DFT results

Calculations on TiTa2Mo (F-43m, #216) with r2SCAN yield a width of the energy window where the principal components of Re ε differ in sign of 0.00 eV, a C* of 5, a lightness index L* of 73.4, a redness (a*) of 3, a b* color value (+ yellow, − blue) of -4 and a lowest principal plasma energy of 7.64 eV.
Calculations on Mn6Fe7 (R-3m, #166) with r2SCAN yield a width of the energy window where the principal components of Re ε differ in sign of 0.00 eV, a C* of 4, a lightness index L* of 81, a redness (a*) of 1, a b* color value (+ yellow, − blue) of 4 and a lowest principal plasma energy of 0.86 eV.
With r2SCAN, we obtain for Lu4SiSe3 (I4/mmm, #139) a width of the energy window where the principal components of Re ε differ in sign of 0.00 eV, a C* of 6, a lightness index L* of 60, a redness (a*) of -4, a b* color value (+ yellow, − blue) of -4 and a lowest principal plasma energy of 3.73 eV.
Calculations on Mg5Pd2In4 (Pbam) with r2SCAN yield a width of the energy window where the principal components of Re ε differ in sign of 0.00 eV, a C* of 3, a lightness index L* of 91, a redness (a*) of -1, a b* color value (+ yellow, − blue) of 3 and a lowest principal plasma energy of 4.23 eV.
Calculations on Ca3NiSn3 (C2/m, #12) with r²SCAN+rVV10 yield a width of the energy window where the principal components of Re ε differ in sign of 0.00 eV, a C* of 2, a lightness index L* of 73, a redness (a*) of 1, a b* color value (+ yellow, − blue) of -1 and a lowest principal plasma energy of 1.99 eV.
With r²SCAN+rVV10, we obtain for NiGeSb (P21/c, #14) a width of the energy window where the principal components of Re ε differ in sign of 0.00 eV, a C* of 1, a lightness index L* of 82, a redness (a*) of 1, a b* color value (+ yellow, − blue) of -1 and a lowest principal plasma energy of 2.15 eV.
With r2SCAN, we obtain for AcCu2Al5 (Immm, #71) a width of the energy window where the principal components of Re ε differ in sign of 0.00 eV, a C* of 2, a lightness index L* of 84, a redness (a*) of -2, a b* color value (+ yellow, − blue) of -2 and a lowest principal plasma energy of 3.93 eV.
Calculations on Zr3Mn4Ge4 (Immm, #71) with r2SCAN yield a width of the energy window where the principal components of Re ε differ in sign of 0.00 eV, a C* of 2, a lightness index L* of 74, a redness (a*) of 2, a b* color value (+ yellow, − blue) of 1 and a lowest principal plasma energy of 0.80 eV.
With r2SCAN, we obtain for C16 Zr2Ni a width of the energy window where the principal components of Re ε differ in sign of 0.00 eV, a C* of 8, a lightness index L* of 82.7, a redness (a*) of -1, a b* color value (+ yellow, − blue) of 8 and a lowest principal plasma energy of 2.72 eV.
With r²SCAN+D4, we obtain for HfAg3 (P4/mmm, #123) a width of the energy window where the principal components of Re ε differ in sign of 0.00 eV, a C* of 10, a lightness index L* of 87, a redness (a*) of 0.00, a b* color value (+ yellow, − blue) of 10 and a lowest principal plasma energy of 5.37 eV.
Calculations on TiTaSi (Fmmm) with r2SCAN yield a width of the energy window where the principal components of Re ε differ in sign of 0.00 eV, a C* of 2, a lightness index L* of 77.6, a redness (a*) of 2, a b* color value (+ yellow, − blue) of 1 and a lowest principal plasma energy of 3.00 eV.
Calculations on NiMn2Te4 (Fd-3m, #227) with r2SCAN yield a width of the energy window where the principal components of Re ε differ in sign of 0.00 eV, a C* of 2, a lightness index L* of 70, a redness (a*) of -2, a b* color value (+ yellow, − blue) of 1 and a lowest principal plasma energy of 3.08 eV.
Calculations on Y2Cu2In (P4/mbm, #127) with r2SCAN yield a width of the energy window where the principal components of Re ε differ in sign of 0.00 eV, a C* of 6, a lightness index L* of 73, a redness (a*) of 6, a b* color value (+ yellow, − blue) of 0.0 and a lowest principal plasma energy of 3.36 eV.
With r2SCAN, we obtain for Na2ZnGe (Cmcm) a width of the energy window where the principal components of Re ε differ in sign of 0.00 eV, a C* of 4, a lightness index L* of 77, a redness (a*) of -3, a b* color value (+ yellow, − blue) of -2 and an integrated solar absorptance A_sol of an optically flat surface of 56 %.
Calculations on ScTi2Co3 (P4/mmm, #123) with r²SCAN+rVV10 yield a width of the energy window where the principal components of Re ε differ in sign of 0.00 eV, a C* of 4, a lightness index L* of 76, a redness (a*) of -1, a b* color value (+ yellow, − blue) of -4 and a lowest principal plasma energy of 3.16 eV.
With r2SCAN, we obtain for Nb3W2Mo4 (P-3m1, #164) a width of the energy window where the principal components of Re ε differ in sign of 0.00 eV, a C* of 3, a lightness index L* of 81, a redness (a*) of 3, a b* color value (+ yellow, − blue) of -1 and a lowest principal plasma energy of 6.53 eV.
Calculations on Sc3SbSe2 (P-3m1, #164) with r2SCAN yield a width of the energy window where the principal components of Re ε differ in sign of 0.00 eV, a C* of 8, a lightness index L* of 64, a redness (a*) of 3, a b* color value (+ yellow, − blue) of 7 and a lowest principal plasma energy of 3.24 eV.
Calculations on Cu2HgSnTe4 (I-42m, #121) with r²SCAN+rVV10 yield a width of the energy window where the principal components of Re ε differ in sign of 0.00 eV, a C* of 2, a lightness index L* of 64.8, a redness (a*) of 1, a b* color value (+ yellow, − blue) of -2 and an integrated solar absorptance A_sol of an optically flat surface of 63 %.
Calculations on TaNb2Au (Cmmm) with r2SCAN yield a width of the energy window where the principal components of Re ε differ in sign of 0.00 eV, a C* of 4.8, a lightness index L* of 81, a redness (a*) of 3, a b* color value (+ yellow, − blue) of 4 and a lowest principal plasma energy of 4.57 eV.
With r2SCAN, we obtain for Hf3AlC (Cmcm, #63) a width of the energy window where the principal components of Re ε differ in sign of 0.01 eV, a C* of 5, a lightness index L* of 73, a redness (a*) of -1, a b* color value (+ yellow, − blue) of 5 and a lowest principal plasma energy of 2.53 eV.
With r2SCAN, we obtain for SrMn3Al9 (C2/m, #12) a width of the energy window where the principal components of Re ε differ in sign of 0.00 eV, a C* of 2, a lightness index L* of 80.7, a redness (a*) of -1, a b* color value (+ yellow, − blue) of 2 and a lowest principal plasma energy of 2.50 eV.
With r²SCAN+rVV10, we obtain for Pr4SiSe3 (I4/mmm, #139) a width of the energy window where the principal components of Re ε differ in sign of 0.00 eV, a C* of 3, a lightness index L* of 61, a redness (a*) of 2, a b* color value (+ yellow, − blue) of 1 and a lowest principal plasma energy of 3.35 eV.
Calculations on BiSb2S3 (P-3m1, #164) with r²SCAN+rVV10 yield a width of the energy window where the principal components of Re ε differ in sign of 0.00 eV, a C* of 8, a lightness index L* of 74, a redness (a*) of 0.00, a b* color value (+ yellow, − blue) of -8 and an integrated solar absorptance A_sol of an optically flat surface of 56 %.
With r2SCAN, we obtain for Nd2Cu2Hg (P4/mbm, #127) a width of the energy window where the principal components of Re ε differ in sign of 0.00 eV, a C* of 9, a lightness index L* of 75, a redness (a*) of 1, a b* color value (+ yellow, − blue) of 9 and a lowest principal plasma energy of 3.74 eV.
With r2SCAN, we obtain for Y3CBi (Cmmm, #65) a width of the energy window where the principal components of Re ε differ in sign of 0.00 eV, a C* of 2, a lightness index L* of 68, a redness (a*) of 2, a b* color value (+ yellow, − blue) of 0.0 and a lowest principal plasma energy of 2.35 eV.
Calculations on PrRe4Si2 (Cmmm) with r2SCAN yield a width of the energy window where the principal components of Re ε differ in sign of 0.00 eV, a C* of 5, a lightness index L* of 71, a redness (a*) of 1, a b* color value (+ yellow, − blue) of -5 and a lowest principal plasma energy of 2.22 eV.
Calculations on Sr5Ti5O13 (P-1, #2) with r2SCAN yield a width of the energy window where the principal components of Re ε differ in sign of 0.00 eV, a C* of 11, a lightness index L* of 42, a redness (a*) of -1, a b* color value (+ yellow, − blue) of -11 and a lowest principal plasma energy of 1.00 eV.
Calculations on Sc4GaTe3 (P2/c) with r²SCAN+rVV10 yield a width of the energy window where the principal components of Re ε differ in sign of 0.00 eV, a C* of 5, a lightness index L* of 67, a redness (a*) of 2, a b* color value (+ yellow, − blue) of 5 and a lowest principal plasma energy of 2.67 eV.
With r2SCAN, we obtain for BaPd8As4 (I4/m, #87) a width of the energy window where the principal components of Re ε differ in sign of 0.00 eV, a C* of 14, a lightness index L* of 78, a redness (a*) of -1, a b* color value (+ yellow, − blue) of 14 and a lowest principal plasma energy of 3.29 eV.
With r2SCAN, we obtain for Na2ZnSn3 (Cm) a width of the energy window where the principal components of Re ε differ in sign of 0.00 eV, a C* of 6, a lightness index L* of 79, a redness (a*) of 1, a b* color value (+ yellow, − blue) of -6 and a lowest principal plasma energy of 1.87 eV.
With r2SCAN, we obtain for Zr4N (Cmce) a width of the energy window where the principal components of Re ε differ in sign of 0.00 eV, a C* of 2, a lightness index L* of 78, a redness (a*) of 1, a b* color value (+ yellow, − blue) of 2 and a lowest principal plasma energy of 2.29 eV.
With r2SCAN, we obtain for Ni2AlP (P21/c, #14) a width of the energy window where the principal components of Re ε differ in sign of 0.00 eV, a C* of 6, a lightness index L* of 76.3, a redness (a*) of 0.00, a b* color value (+ yellow, − blue) of 6 and a lowest principal plasma energy of 3.47 eV.